Simulation summary

At the a switching path (energies and Berry phases in r2SCAN) level, BaNiF4 [Cmc21] shows an ideal polarisation reversal field of 17.1 MV/cm. According to a switching path (energies and Berry phases in r2SCAN), Mn2FeTaO6 [R3, #146] has an ideal polarisation reversal field of 15.3 MV/cm. At the a switching path (energies and Berry phases in r2SCAN) level, samarium ferrite (SmFeO3) [R3c, #161] shows an ideal polarisation reversal field of 1.4 MV/cm. At the a switching path (energies and Berry phases in r2SCAN) level, SrFe2O4 [Cm, #8] shows an ideal polarisation reversal field of 3.1 MV/cm. At the a switching path (energies and Berry phases in r2SCAN+rVV10) level, Rb3(OH)3·2H2O [Pm] shows an ideal polarisation reversal field of 67.8 MV/cm. At the a switching path (energies and Berry phases in r2SCAN+U) level, CsFeO2 [Ima2, #46] shows an ideal polarisation reversal field of 181.8 MV/cm. At the a switching path (energies and Berry phases in r2SCAN) level, TlTaWO6 [Ima2, #46] shows an ideal polarisation reversal field of 6.2 MV/cm.